DFT results

| Formula | Case | Theory | Remark | Result |
|---|---|---|---|---|
| amorphous In-Ga-Zn-O (In:Ga:Zn = 1:3:2) | Ga atom (bonded to 4 O; 2.50 Å from the defect) at an O vacancy holding two H (charge +2; as one H on metal and a hydroxyl; the missing O was bonded to 2 In and 1 Ga; nearest metals Ga at 1.9 Å, In at 2.1 Å, In at 2.2 Å, Ga at 3.2 Å and Ga at 3.2 Å) | HSE06 on r²SCAN geometries | such values missed their lab check; a learned potential made the glass | C_Q (e²qQ/h) of ⁷¹Ga -29.1 MHz |
| InGaZnO4 in the amorphous state | Ga atom (bonded to 4 O; 2.78 Å from the defect) at interstitial H (charge -1; as a hydroxyl; nearest metals Ga at 2.5 Å, Ga at 2.5 Å, Ga at 2.8 Å, Ga at 2.9 Å and In at 3.0 Å) | r2SCAN | such values missed their lab check; a learned potential made the glass; metals trap two of the electrons, and in HSE06 such forms are almost never as stable as charge +1; includes a lasting rearrangement of the glass | C_Q (e²qQ/h) of ⁷¹Ga 16.4 MHz; asymmetry η_Q of the quadrupole coupling tensor 0.30 |
| Ga2O3 in the amorphous state | Ga atom (bonded to 5 O; 3.87 Å from the defect) at interstitial H (charge -1; as a hydroxyl; nearest metals Ga at 2.6 Å, Ga at 2.6 Å, Ga at 2.8 Å, Ga at 2.9 Å and Ga at 3.1 Å) | HSE06 on r²SCAN geometries | such values missed their lab check; a learned potential made the glass; metals trap two of the electrons, and in HSE06 such forms are almost never as stable as charge +1; includes a lasting rearrangement of the glass | C_Q (e²qQ/h) of ⁷¹Ga 8.6 MHz |
| amorphous Ga-Zn oxide (Ga:Zn = 1:1) | Ga atom (bonded to 4 O; 3.36 Å from the defect) at interstitial H (charge -1; as H on metal; nearest metals Ga at 1.6 Å, Ga at 2.2 Å, Ga at 3.0 Å, Zn at 3.1 Å and Zn at 3.3 Å) | HSE06 on r²SCAN geometries | such values missed their lab check; a learned potential made the glass; usually not the lowest form at this charge | C_Q (e²qQ/h) of ⁷¹Ga 13.5 MHz |
| amorphous In-Ga-Zn-O (In:Ga:Zn = 2:2:1) | Ga atom (bonded to 5 O; 3.17 Å from the defect) at interstitial H (charge -1; as H on metal; nearest metals Ga at 1.6 Å, In at 1.9 Å, Ga at 2.7 Å, Zn at 3.1 Å and Ga at 3.2 Å) | r2SCAN | such values missed their lab check; a learned potential made the glass; usually not the lowest form at this charge | C_Q (e²qQ/h) of ⁷¹Ga 15.1 MHz; asymmetry η_Q of the quadrupole coupling tensor 0.57 |
| Ga-Zn-O in the amorphous phase (Ga:Zn at. ratio 1:2) | Ga atom (bonded to 4 O; to 5 O without the defect; 3.87 Å from the defect) at an O vacancy holding one H (charge -1; as H on metal; the missing O was bonded to 2 Ga and 1 Zn; nearest metals Ga at 1.6 Å, Ga at 1.7 Å, Zn at 2.1 Å, Zn at 2.6 Å and Zn at 3.5 Å) | LAK on r²SCAN geometries | such values missed their lab check; a learned potential made the glass; metals trap two of the electrons, and in HSE06 such forms are almost never as stable as charge +1 | C_Q (e²qQ/h) of ⁷¹Ga 27.4 MHz |
| Ga-Zn-O in the amorphous phase (Ga:Zn at. ratio 2:1) | Ga atom (bonded to 4 O at 1.86 to 1.89 Å), sample 1, generated by quenching, no defect introduced | r2SCAN | such values missed their lab check; a learned potential made the glass | C_Q (e²qQ/h) of ⁷¹Ga -13.1 MHz; asymmetry η_Q of the quadrupole coupling tensor 0.25 |
| In-Ga-O in the amorphous phase (In:Ga at. ratio 1:2) | Ga atom (neighbours O at 1.87, 1.88 and 1.92 Å; H at 1.54 Å; nearest metal In at 2.93 Å; 1.54 Å from the defect) at an O vacancy holding two H (charge 0; as two H on metals; the missing O was bonded to 1 In and 2 Ga; nearest metals Ga at 1.9 Å, In at 2.4 Å, In at 3.1 Å, Ga at 3.3 Å and Ga at 3.4 Å) | r2SCAN | such values missed their lab check; a learned potential made the glass; includes a lasting rearrangement of the glass | C_Q (e²qQ/h) of ⁷¹Ga -33.4 MHz; asymmetry η_Q of the quadrupole coupling tensor 0.47 |
| In-Ga-O in the amorphous phase (In:Ga at. ratio 1:5) | Ga atom (bonded to 4 O at 1.82 to 1.85 Å) (the lower in coupling of 2 such), sample 2, generated by quenching, no defect introduced | HSE06 on r²SCAN geometries | such values missed their lab check; a learned potential made the glass | C_Q (e²qQ/h) of ⁷¹Ga -9.9 MHz |
| amorphous In-Ga-Zn-O (In:Ga:Zn = 1:2:1) | Ga atom (bonded to 5 O; 3.98 Å from the defect) at an O vacancy (charge +2; the missing O was bonded to 3 Ga; nearest metals Ga at 2.0 Å, Ga at 2.1 Å, Ga at 2.2 Å, Zn at 2.7 Å and Zn at 3.1 Å) | LAK on r²SCAN geometries | such values missed their lab check; a learned potential made the glass; the sign means little, as η is near 1 | C_Q (e²qQ/h) of ⁷¹Ga 19.3 MHz |